Calculated properties

[GGA-PBEsol] orthorhombic As2SeZn4 (Cmcm), Ga on the Zn site (Ga_Zn) (4-fold site), substituted fraction x = 1/16: lattice constant a = 6.511 Å, lattice constant b = 11.18 Å, lattice constant c = 8.013 Å, mean distance from the doped site to its 4 nearest neighbours = 2.548 Å, change in volume per atom = 0.634 %
[MACE-MPA-0 (machine-learned potential)] (11-20) A-type Ho2O3 surface, 5.4 Å thick film (remark: not the ground state): surface energy = 1.49 J/m²
[GGA-PBEsol] orthorhombic Co3Ni4Pd (Pmm2), Ga on the Co site (Ga_Co) (next to 6 Co, 2 Ni and 4 Pd), substituted fraction x = 1/12: density of states within about 0.4 eV of the Fermi level = 1.198 states/eV per atom, spin polarisation near the Fermi level = -62.82 %, net spin moment of the cell = 29.1 μB, largest spin moment on one atom = 1.789 μB
[optB86b-vdW] monoclinic B3Nb2Zr2 (C2/m): density of states within about 0.4 eV of the Fermi level = 0.451 states/eV per atom
[SevenNet-0 (machine-learned potential)] (001) orthorhombic Pb3S2Se surface (Immm), 12.7 Å thick film: surface energy = 0.25 J/m²
[TASK] triclinic Ir2RhS8 (P-1): density of states within about 0.4 eV of the Fermi level = 0.310 states/eV per atom
[r²SCAN] Ba2AlGa3Se8 (Pm): hole mass (harmonic mean over directions) = 0.831 m_e, shear modulus (Hill average) = 17.00 GPa, Young's modulus (Hill average) = 42.83 GPa, energy of mixing from BaGa2Se4 and BaAl2Se4 in the Cccm structure = 0.933 meV/atom, Poisson's ratio (Hill average) = 0.260, longitudinal speed of sound in a polycrystal = 3.368 km/s
[GGA-PBEsol] hexagonal CaCu2Si (P63/mmc) (remark: doubtful): density of states within about 0.4 eV of the Fermi level = 0.344 states/eV per atom
[WC] YSc2N3 (P-3m1), neutral Sc-on-Y antisite, 24-atom cell, from the pure elements (remark: doubtful: it includes the strain energy of another functional's geometry): formation energy = -0.37 eV
[r²SCAN] RuAl2 (I4/mmm), (001) surface, 4.2 Å film (remark: doubtful): work function = 3.47 eV
[r²SCAN] tetragonal Cs2CuI6Mn (I4/mmm): largest spin moment on one atom = 4.266 μB
[HSE06] triclinic Pb7S5Se2 (P-1): lattice constant a = 4.262 Å, lattice constant b = 9.526 Å, lattice constant c = 10.44 Å, density = 7.668 g/cm³, mean distance to the nearest neighbour = 2.995 Å, shortest distance between two atoms = 2.975 Å
[vdW-DF2] rhombohedral AlBiCdTe (R3m), P on the Te site (P_Te), substituted fraction x = 1/7: theoretical gap between filled and empty levels = 0.000 eV
[LDA] (11-20) trigonal MoN4Nb2Zr surface (P3m1), 7.5 Å thick film (remark: doubtful: it includes the strain energy of another functional's geometry): surface energy = 2.71 J/m²
[GGA-PBEsol] orthorhombic Cu2Lu2PbSe6Sr (Amm2): formation energy = -1.25 eV per atom
[r²SCAN] TaCoCuAl (P4mm): density of states within about 0.4 eV of the Fermi level = 0.595 states/eV per atom
[PET-OMat-S (machine-learned potential)] tetragonal CCoLa2Pd (P4/mmm), Ag on the Pd site (Ag_Pd), substituted fraction x = 1/6: substitution energy = 0.86 eV
[r2SCAN+SOC] monoclinic AlAs2Ga3In2P4 (C2): hole mass (harmonic mean over directions) = 0.207 m_e, energy of mixing from InAl2P2As and InGa2P2As in the Imm2 structure = -1.175 meV/atom
[r2SCAN+D3(BJ)] 2H-SnS2 (P-3m1), neutral H interstitial, 27-atom cell, S-rich: formation energy = 0.96 eV
[r²SCAN] hexagonal BCaNi3Pd (P6/mmm), C on the B site (C_B), substituted fraction x = 1/6: substitution energy = 0.77 eV
[r²SCAN] hexagonal Ca3CoIn3Sn2 (P-62m): density of states within about 0.4 eV of the Fermi level = 0.452 states/eV per atom
[PET-OMat-S (machine-learned potential)] hexagonal PdSiZr (P-62m): elastic constant C44 = 97.02 GPa, Poisson's ratio (Hill average) = 0.299, longitudinal speed of sound in a polycrystal = 5.702 km/s, transverse speed of sound in a polycrystal = 3.054 km/s, elastic Debye temperature = 397.6 K
[GGA-PBEsol] CaIr2ScTa, slab model of the (100) surface, ~9 Å thick, outermost Ir replaced by Rh: density of states within about 0.2 eV of the Fermi level = 0.817 states/eV per atom, spin polarisation near the Fermi level = 4.59 %, largest spin moment on one atom = 0.224 μB
[DD-RSH-CAM] monoclinic CsFO7P2Si (P21), Ge on the P site (Ge_P) (site 2 of 2), substituted fraction x = 1/8 (remark: doubtful): theoretical widest gap near the Fermi level = 6.552 eV
[HSE06] NbTa10, slab model of the (001) surface, ~7 Å thick ({510} of the parent cubic lattice), outermost Ta replaced by Ti: work function = 3.48 eV
[r²SCAN] GaBN2 (P3m1), (11-20) surface, 5.7 Å film: ionization potential = 5.35 eV
[HSE06] (001) monoclinic CuNbTe2 surface (P21/m), 6.9 Å thick film: theoretical band gap = 0.00 eV
[GGA-PBEsol] orthorhombic CrIr5Mo2 (Amm2), neutral Mo monovacancy (V_Mo) (next to 2 Cr, 8 Ir and 2 Mo), 32-atom supercell: density of states within about 0.4 eV of the Fermi level = 0.762 states/eV per atom
[HSE06] cubic AuBiNi (F-43m), Zn on the Ni site (Zn_Ni), substituted fraction x = 1/8 (remark: doubtful: it includes the strain energy of another functional's geometry): substitution energy = -0.03 eV
[HSE06] (110) tetragonal BiInMgSn surface (P4mm), 7.3 Å thick film: work function = 4.11 eV
[PBEsol+U] (110) orthorhombic NiO2Sb surface (C2221), 8.8 Å thick film: largest spin moment on one atom = 0.987 μB
[MACE-MPA-0 (machine-learned potential)] trigonal BO5PPb (P3221): formation energy = -2.28 eV per atom